Q: What does HSE06+D3 give for GaSF (space group P3m1) (under 1 GPa pressure)?
A: The lattice parameter along the a axis is 3.628 angstrom, the cell length c is 4.983 angstrom, the mass per unit volume is 3.532 g/cm3, the mean nearest-neighbor separation is 1.934 angstrom and the relative change in volume ΔV/V0 is -3.118 %.

Task: estimate the PET-OMAD-S (machine-learned potential) result for Mg2LaSi2 (space group P4/mmm).
Answer: E_form -0.47 eV/atom

Task: estimate the r2SCAN result for Ca2CoO3Br (space group P4/nmm) (remark: doubtful: it includes the strain energy of another functional's geometry).
Answer: E_form -2.34 eV/atom

Q: What does PET-OMat-S (machine-learned potential) give for Pd₆BBi₂ (space group Fm3̄m)?
A: The average volume per atom is 17.0 Å³/atom.

Q: What does RS-DDH give for LiYO₂ (space group P6₃/mmc)?
A: The calculated smallest valence-to-conduction band gap at the same k-point is 5.894 eV and the median optical transition energy is 11.52 eV.

Task: estimate the HSE06 result for Sn3Si2 (space group R-3m) (at 2 GPa) (remark: doubtful).
Answer: calculated band gap Eg 0.24 eV

Task: estimate the optB86b-vdW result for VHf₃C₃N (space group Cm) (same cell size and shape as Ti₃VC₃N).
Answer: electronic DOS in a window of about ±0.2 eV centered on the Fermi energy 0.216 states/eV per atom

Q: What does LDA give for ScGe₂SbTe₅ (space group P3m1) (under 2 GPa pressure)?
A: The average volume per atom is 27.1 Å³/atom.